DFT results

ZrTaAlC [P-3m1, #164]; PET-OMat-S (machine-learned potential); lowest optical phonon at the zone centre (negative if imaginary) 63.97 cm⁻¹
AgScGe2O6 [R-3]; SevenNet-0 (machine-learned potential) (remark: without LO-TO splitting); highest zone-center phonon frequency 567 cm⁻¹
wurtz-stannite Li2CdSnS4, +1.5% equibiaxial strain in (010); r2SCAN meta-GGA; mean electron effective mass 0.28 electron masses
CaCd2Sb2 [P-3m1]; GW (G0W0 from PBE) (remark: doubtful: the step to a band edge, which was taken from another method's bands, may not hold here); theoretical smallest direct gap 0.593 eV
Sn3Si7C2 [P3m1]; DFT (PBEsol); volume 20.9 Å³ per atom
Ca2PF [P-3m1]; r2SCAN meta-GGA; formation energy -2.04 eV per atom
Ag2NiSn [Pm, #6]; r2SCAN meta-GGA; density of states within about 0.2 eV of the Fermi level 0.372 states/eV per atom
ScTeCl, sheet, +3.6% uniaxial strain in its plane, at right angles to a shortest lattice vector; HSE06 hybrid DFT; theoretical band gap 3.04 eV